DFT results

C14 TiFe$_2$, -2% (11-20) biaxial strain / DFT (PBEsol) (remark: doubtful) / elastic strain energy: 11.15 meV atom⁻¹
KAlF$_4$ [I-4m2, tetragonal], [100], [001] shear strain component = +3% / DFT (PBEsol) / elastic strain energy: 0.643 meV atom⁻¹ / shear stress: 0.429 GPa
ordered TiSi$_{0.875}$Ge$_{0.125}$ [P2/m, monoclinic], -1.2% [100] uniaxial strain / DFT (PBE) (remark: doubtful) / elastic strain energy: 0.572 meV atom⁻¹
chalcopyrite CuGaSe$_2$, +0.8% (001) biaxial strain / DFT (PBEsol) / elastic strain energy: 0.672 meV atom⁻¹ / average in-plane stress (tensile positive): 0.661 GPa
tetragonal SiS$_2$ [I-42d, tetragonal], -0.8% (001) biaxial strain / WC / elastic strain energy: 0.339 meV atom⁻¹ / average in-plane stress (tensile positive): -0.166 GPa
Ga3AlN4 [Amm2], +1% uniaxial strain along [010] / GFN1-xTB (tight binding) / elastic strain energy: 0.570 meV atom⁻¹ / σ (uniaxial, tension positive): 1.415 GPa
B1 PbTe, biaxially strained by +2.4% in the (111) plane, cell otherwise fixed / DFT-LDA / elastic strain energy: 11.80 meV atom⁻¹ / average in-plane stress (tensile positive): 2.319 GPa
TiF2Br2 [Cmmm], -2% biaxial strain in the (010) plane / PET-OMAD-S+D3(BJ) (machine-learned potential) / elastic strain energy: 10.24 meV atom⁻¹ / average in-plane stress (tensile positive): -3.679 GPa
SnSi7C8 [R3m], +6.75% shear strain between [11-20] and [1-100] / DFT (PBEsol) / elastic strain energy: 27.41 meV atom⁻¹ / shear stress: 11.83 GPa
fluorite-type NiSi$_2$, biaxially strained by -2.4% in the (110) plane, cell otherwise fixed / GFN1-xTB (tight binding) / elastic strain energy: 11.72 meV atom⁻¹ / average in-plane stress (tensile positive): -5.651 GPa
ordered Cd$_{0.5}$Hg$_{0.5}$Br$_2$ [P-4m2, tetragonal], +1.5% (001) biaxial strain / PET-MAD-S 1.6+D3(BJ) (machine-learned potential) / elastic strain energy: 1.043 meV atom⁻¹ / average in-plane stress (tensile positive): 0.313 GPa
Sr2AlTaO6 [P4/mmm], +0.75% biaxial strain in the (110) plane / r2SCAN meta-GGA / elastic strain energy: 1.382 meV atom⁻¹ / average in-plane stress (tensile positive): 2.705 GPa
BC$_2$N [P222$_1$, orthorhombic], -0.8% (010) biaxial strain / PBE0 (remark: doubtful: it includes the strain energy of another functional's geometry) / elastic strain energy: 0.458 meV atom⁻¹
PbSiC$_2$ [P3m1, trigonal], -1.5% (10-10) biaxial strain / DFT-LDA / elastic strain energy: 7.374 meV atom⁻¹ / average in-plane stress (tensile positive): -5.775 GPa
ordered Hf$_{0.5}$Zr$_{0.5}$O$_2$, free-standing 2D crystal, +2% in-plane uniaxial strain perpendicular to the shortest lattice vector, other dimensions fixed / DFT (PBEsol) / elastic strain energy: 5.852 meV atom⁻¹ / in-plane uniaxial stress (+ tensile, − compressive): 3.247 N/m
HfZrTaNb$_2$N$_5$ [Imm2, orthorhombic], [001], [100] shear strain component = +2.4% / PET-OMat-S (machine-learned potential) / elastic strain energy: 3.966 meV atom⁻¹ / shear stress: 4.631 GPa
δ-MoN [P63mc], +2% uniaxial strain along [0001], other dimensions held / MACE-MPA-0 (machine-learned potential) (remark: doubtful) / elastic strain energy: 9.908 meV atom⁻¹ / σ (uniaxial, tension positive): 15.66 GPa
Pb$_2$Sn$_4$SSe$_5$ [Cm, monoclinic], -1.5% [001] uniaxial strain / r2SCAN meta-GGA (remark: doubtful: the cell's symmetry or starting geometry may have kept it from a lower structure) / elastic strain energy: 0.763 meV atom⁻¹ / σ (uniaxial, tension positive): -0.416 GPa
ordered CdSe$_{0.25}$Te$_{0.75}$ [P3m1, trigonal], +2% (0001) biaxial strain / DFT (PBE) (remark: doubtful) / elastic strain energy: 5.011 meV atom⁻¹
ordered Sn$_{0.5}$Ge$_{0.5}$O$_2$ [Pnc2, orthorhombic], -3% (001) biaxial strain / DFT (PBEsol) / elastic strain energy: 22.80 meV atom⁻¹ / average in-plane stress (tensile positive): -11.21 GPa
PbCd$_5$S$_2$Se$_4$ [Cm, monoclinic], +1.5% [010] uniaxial strain / MACE-MPA-0 (machine-learned potential) / elastic strain energy: 0.647 meV atom⁻¹ / σ (uniaxial, tension positive): 0.451 GPa
NiO [Fm-3m, cubic], +2% (001) biaxial strain / r2SCAN meta-GGA (remark: not the ground state; doubtful) / elastic strain energy: 8.732 meV atom⁻¹ / average in-plane stress (tensile positive): 7.504 GPa
GeSi$_2$O$_6$ [C222, orthorhombic], -2.25% strain along the [001] axis, no transverse cell relaxation / DFT-LDA / elastic strain energy: 4.481 meV atom⁻¹ / σ (uniaxial, tension positive): -3.791 GPa
beta-quartz SiO$_2$, -1.6% (0001) biaxial strain / r²SCAN+rVV10 / elastic strain energy: 3.495 meV atom⁻¹ / average in-plane stress (tensile positive): -2.365 GPa